First-principles data

r2SCAN+rVV10 gives a surface Hf atom (bonded to 6 O, and to F of the adsorbate; 0.8 Å below the adsorbate-free surface's top heavy atom) beside reacted ClF3 (split into ClF (on O) and 2 × F (on Hf)) on pristine monoclinic HfO2(-111) (surface coverage 0.76 nm⁻²) (remark: other products may be lower) a distance from Hf to its nearest bonded O neighbour of 1.98 Å, a Hf-O bond length (max) of 2.29 Å and an interatomic distance of the Hf-F bond (substrate to adsorbate) of 2.38 Å.